Computed values

With PBE, we obtain for LaY(11-20) in R3m, No. 160 (d_slab = 5.5 Å) a density of states within about 0.2 eV of the Fermi level of 2.121 states/eV per atom.
With LDA, we obtain for PdAuSn8(010) in C222, No. 21 (d_slab = 11.5 Å) (remark: doubtful) a density of states within about 0.2 eV of the Fermi level of 0.431 states/eV per atom.
With revPBE, we obtain for the (001) surface of C54 TiGe2 in Fddd (11.0 Å film) a density of states within about 0.2 eV of the Fermi level of 0.751 states/eV per atom.
With LDA, we obtain for LiFeSSe(11-20) in P3m1, No. 156 (d_slab = 5.3 Å) (remark: doubtful) a density of states within about 0.2 eV of the Fermi level of 1.277 states/eV per atom.
With PBE, we obtain for a (11-20)-oriented surface of Be (beryllium) in P6_3/mmc, No. 194 (d_slab = 10.2 Å) a density of states within about 0.2 eV of the Fermi level of 0.082 states/eV per atom.
With LDA, we obtain for Pd in Fm-3m (remark: doubtful: the average over energy may be far from the value at the Fermi level itself, and can even change the other way) a density of states within about 0.2 eV of the Fermi level of 2.060 states/eV per atom.
With PBE, we obtain for rock salt hafnium nitride(001) in Fm-3m, No. 225 (d_slab = 6.8 Å) a density of states within about 0.2 eV of the Fermi level of 0.329 states/eV per atom.
With PBE, we obtain for the (010) surface of NbW2Mo3 in Amm2 (6.8 Å film) a density of states within about 0.2 eV of the Fermi level of 0.932 states/eV per atom.
Calculations on NbW2MoSi8(010) in Cmmm, No. 65 (d_slab = 11.9 Å) with PBE yield a density of states within about 0.2 eV of the Fermi level of 0.440 states/eV per atom.
With LDA, we obtain for a (10-10)-oriented film of AuAgSn2 (thickness ≈ 7 Å, Pd substituted for the outermost Sn) a density of states within about 0.2 eV of the Fermi level of 0.400 states/eV per atom.
With r2SCAN, we obtain for the (100) surface of CuBiOTe in P4/nmm (6.1 Å film) (remark: doubtful) a density of states within about 0.2 eV of the Fermi level of 0.145 states/eV per atom.
With r2SCAN, we obtain for a (110)-oriented surface of NiS (nickel(II) sulfide) in Fm-3m, No. 225 (d_slab = 13.2 Å) a density of states within about 0.2 eV of the Fermi level of 0.743 states/eV per atom.